| crystal | system | functional | remark | result |
|---|---|---|---|---|
| near-interfacial V_O in an amorphous HfO2/In3GaZn2O8 bilayer, both layers amorphous | mixed Ga/Hf/Zn coordination (1/1/1), 0.5 Å inside a-In3GaZn2O8 from interface 1 | HSE | one site in one model; a metastable level; this method missed its lab check | +1/0 trap level above the valence band edge of amorphous In3GaZn2O8 1.15 eV; E_C − E_t (+1/0, a-In3GaZn2O8) 1.11 eV; +1/0 trap level above the valence band edge of amorphous HfO2 1.55 eV; E_C − E_t (+1/0, a-HfO2) 4.00 eV |
| amorphous InGaZnO4 generated with a cooling rate of 270 K/ps | In atom (bonded to 6 O; 3.50 Å from the defect) at an O vacancy (charge 0; the missing O was bonded to 1 In, 2 Ga and 1 Zn; nearest metals Ga at 1.5 Å, Zn at 1.7 Å, Ga at 2.4 Å, In at 2.5 Å and In at 3.5 Å) | HSE06 on r2SCAN geometries | such values missed their lab check, which had only other elements; a learned potential made the glass | nuclear quadrupole interaction constant C_Q(¹¹⁵In) 147 MHz |
| gas-phase dissociation Mo(EtCp)2H2 → Mo(EtCp)2H + H | - | r2SCAN-D4//ωB97X-D3(BJ) | not checked against measurements | dissociation energy at 0 K 2.76 eV |
| gaseous ZrC10H27N3Si in the saturated vapor over solid Zr2(C6H15NSi)2(NMe2)4 (C6H15NSi has SMILES CC(C)(C)[Si](C)(C)[N-2]) | P21/c molecular crystal with 2 formula units in the primitive unit cell | r2SCAN-D4//rev-vdW-DF2 | the same calculation in rev-vdW-DF2 missed its lab check on differences between like compounds; melting and decomposition are ignored; this method overstates metal-organics' vapor pressures, on average over tenfold; a very soft mode may overstate the entropy and pressure | gas-phase mole fraction at the 1 Torr saturation temperature 3.2e-26 |